DFT results

## diamond cubic Si (space group Fd$\bar{3}$m, #227), interstitial Cr atom (Cr$_\text{i}$), in the growth that favours it most, with chemical potentials relative to the elements of -0.79 eV for Cr
r2SCAN with HSE06 band edges results
remark: a lower state may be missing
E$_{f}$(q = +1, E$_{F}$ = E$_{VBM}$): 1.84 eV
E$_{f}$(q = 0, E$_{F}$ = E$_{VBM}$): 2.77 eV
E$_{f}$(q = -1, E$_{F}$ = E$_{VBM}$): 4.02 eV
E$_{f}$(q = -2, E$_{F}$ = E$_{VBM}$): 5.75 eV
ΔH$_{f}$ (E$_{F}$ = E$_{VBM}$ + E$_{g}$/2): 2.41 eV

## amorphous Si$_{3}$N$_{4}$ with 4.3 NH$_{2}$ and 4.3 NH per 100 Å² of surface, TiCl4 adsorbed on a full inhibitor layer of acetic acid (bound by AcOH + NH2* → C2H3O2* + NH3; 4.3 per nm²), less one molecule per cell,, 1.16 nm² cell
r2SCAN+rVV10 results
remark: not checked against measurements; one patch of a glass that a learned potential made; the slab has a lower form
molecular ΔE$_{ads}$ (negative for binding): -1.43 eV

## amorphous form of InGaZnO$_{4}$, O atom (bonded to 1 Ga and 2 Zn; 2.77 Å from the defect) at an O vacancy holding one H (charge +1; as H on metal; the missing O was bonded to 1 Ga and 2 Zn; nearest metals Zn at 1.8 Å, Zn at 2.6 Å, Ga at 3.5 Å, Zn at 3.6 Å and Zn at 3.6 Å)
r2SCAN results
remark: such values missed their lab check; a learned potential made the glass; includes a lasting rearrangement of the glass
C_Q(¹⁷O): 4.05 MHz
EFG tensor asymmetry: 0.88

## hydroxylated ($\bar{1}$11) face of monoclinic-phase ZrO$_{2}$ bearing 4.5 bridging OH groups per square nanometer, S atom (in CH3S; bonded to C, and to Zr of the surface; accepting an H bond from O) of reacted MeSH (split into CH3S (on Zr) and H (on O)), coverage 0.75 per nm²
r2SCAN+rVV10 results
remark: other products may be lower
S-C bond distance: 1.82 Å
length of the S-Zr bond to the substrate: 2.63 Å
accepted H-bond length (H···acceptor, O donor): 1.94 Å
perpendicular height above the outermost heavy atom of the adsorbate-free substrate: 1.4 Å

## thermal ALD of Mo on Mo(110) from Mo((CH3)3CN)2Cl2, then NH3, then H2, doses: 10 Pa for 2 s then 100 Pa for 10 s then 100 Pa for 10 s, with 5 s purges
a mean-field microkinetic model on rev-vdW-DF2 (worse than guessing on published processes) results
remark: this model missed its lab check; the model has no sink for the precursor's carbon, so any that stays limits growth; no growth of Mo, with solid C favoured; that may be false, as this functional puts deposition too far uphill; not yet steady
net Mo gain per ALD cycle at a substrate temperature of 300 °C: 0.016 atoms/nm²

## amorphous In-Ga-Zn oxide (In:Ga:Zn = 5:1:6), O atom (bonded to 2 In and 2 Zn; 2.77 Å from the defect) at an O vacancy holding one H (charge -1; as H on metal; the missing O was bonded to 2 In and 2 Zn; nearest metals Zn at 1.9 Å, In at 2.1 Å, In at 2.1 Å, Zn at 2.5 Å and In at 3.2 Å)
LAK on r2SCAN geometries results
remark: such values missed their lab check; a learned potential made the glass; it may ionize in a larger cell; metals trap two of the electrons, and in HSE06 such forms are almost never as stable as charge +1
C_Q(¹⁷O): 1.82 MHz

## amorphous In-Ga-Zn oxide (In:Ga:Zn = 10:1:1), O atom (bonded to 4 In; 2.72 Å from the defect) at an O vacancy (charge 0; the missing O was bonded to 4 In; nearest metals In at 1.9 Å, In at 2.1 Å, In at 2.3 Å, In at 2.3 Å and In at 3.4 Å)
LAK on r2SCAN geometries results
remark: such values missed their lab check; a learned potential made the glass
C_Q(¹⁷O): -1.94 MHz

## the gas-phase oxidative addition CuCl + SiH2Cl2 → CuH(SiHCl2)Cl
CCSD(T)//ωB97X-D3(BJ) results
remark: the same calculation in ωB97M-V missed its lab check on transition metals' reaction enthalpies; a large T1 diagnostic; a species has a lower, rearranged form; the path may end in a higher isomer of the product; a species is a high-lying triplet, not what would really form
molar reaction enthalpy Δ$_{r}$H at T = 298 K: 212.8 kJ/mol

## α-cristobalite SiO2(101) with 4.9 single silanols per nm², reaction O-SiMe3* + ZrCp(NMe2)3 → O-Zr(C5H5)(NMe2)2* + SiMe3(NMe2) (inhibitor's displacement; following O-H* + SiMe3(NMe2) → O-SiMe3* + HNMe2; the grafted Si is bonded to one O of the surface), 1.63 nm² cell
HSE06-D3(BJ)//r2SCAN+rVV10 results
remark: not checked against measurements; includes a rearrangement after desorption
energy needed to release the adsorbed product into the gas phase: -1.03 eV

## CH$_{2}$CCHC on Co(0001)
rev-vdW-DF2 results
remark: this method missed its lab check
E$_{f}$ (vs. CH$_{4}$(g), H$_{2}$(g)): 4.51 eV

## amorphous multicomponent oxide with In, Ga and Zn cations in a mole ratio of 2:1:3, In atom (bonded to 5 O at 2.14 to 2.28 Å), defect-free, quenched sample 1
HSE06 on r2SCAN geometries results
remark: such values missed their lab check, which had only other elements; a learned potential made the glass
¹¹⁵In quadrupole coupling C_Q (eQV_zz/h): 234 MHz

## the transition state of the gas-phase reaction Hf(CH3O)(MeCp)2(CH3) + Si(NH2)4 → Hf(NHSi(NH2)3)(MeCp)2(CH3) + CH3OH, singlet path; second reactant: a molecular model of an amino group; surface modeled: silicon nitride
ωB97X-D3(BJ) results
length of the breaking Hf–O bond: 2.41 Å
Hf-O Mayer bond order (breaking bond): 0.42
length of the breaking H–N bond: 1.37 Å
H-N Mayer bond order (breaking bond): 0.28
Hf-N distance (forming bond): 2.26 Å
BO_Mayer(Hf–N) of the forming bond: 0.74

## Al8Mo3 (space group C2/m), off-center C on Mo's site, the 2a Mo site, cell with β = 101°
PBEsol results
remark: not checked against measurements
formation energy relative to the most stable C site in the extreme Al-rich limit, where a native defect has zero formation energy: 0.92 eV
formation energy relative to the most stable C site in the extreme Mo-rich limit, where a native defect has zero formation energy: 3.35 eV
relative formation energy of C (most stable site = 0) at chemical potentials midway between the two limits: 2.14 eV

## Ge–O bond cleavage by aqueous F⁻ in GeF$_{3}$-OSiH$_{3}$ (a cluster model of SiGe oxide), 3 further explicit waters, etchant at 1 mol/L, associative path
LC-ωPBE-D3(BJ)/SMD//B3LYP-D4 results
remark: this method missed its lab check; the change with temperature is unreliable
decadic logarithm of the Eyring–Polanyi rate per bond in s⁻¹ at 80 °C with etchant at 1 mol dm⁻³: 5.1

## an extra Mo atom in amorphous Ir45Ta55, relaxed from the largest voids, mean over sites
r2SCAN results
remark: a learned potential made the glass
Bader partial charge of molybdenum at the transition state of the lowest-activation-energy hop: 0.08 e
Bader volume of Mo at the transition state of the easiest hop: 16.1 Å3
magnetic moment of Mo at the saddle point of the lowest-barrier hop: 0.0 μB
nearest-neighbor distance of Mo at the saddle point of the lowest-barrier hop: 2.52 Å

## the reaction CH3CHCHC(CH3)O* → CH3CCHC(CH3)O* + H* on Al-terminated RuAl(100)
RPBE//rev-vdW-DF2 results
intrinsic activation energy of the surface step, from the adsorbed reactant: 1.23 eV
transition-state energy referenced to the vapour-phase reactant: -0.37 eV